First-principles data

At the HSE06+D3 level, sulfur dioxide in Aea2, orthorhombic (uniaxial strain ∥ [010]: +1%) shows an effective mass of electrons of 2.77 m_e.